Simulation summary

According to r2SCAN+rVV10, RuO4 adsorbed on a full inhibitor layer of 1-hexyne (bound by BuCCH → C6H9* + ½ H2; 5.6 per nm²), less one molecule per cell, on bare TiN(100) slab (1.78 nm² periodic slab model) (remark: its electronic state is in doubt; the adsorbed precursor is ionized, so this holds only at about one per cell) has a smallest separation between an O atom of the molecule and an H atom of an inhibitor of 2.48 angstrom, a vertical position of the precursor's Ru atom relative to the topmost non-hydrogen atom of the unperturbed layer, positive above of 0.2 angstrom and a Q_Bader(adsorbate) of -0.52 e. According to r2SCAN+rVV10, RuO4 adsorbed on a full inhibitor layer of thiophene (bound by thiophene → C4H3S* + ½ H2; 4.7 per nm²) on clean Cu(111) surface (1.48 nm² periodic slab model) (remark: it binds more strongly between the inhibitors; the adsorbed precursor is ionized, so this holds only at about one per cell) has a smallest separation between an O atom of the molecule and an H atom of an inhibitor of 2.25 angstrom, a vertical position of the precursor's Ru atom relative to the topmost non-hydrogen atom of the unperturbed layer, positive above of 2.5 angstrom and a Q_Bader(adsorbate) of -0.57 e.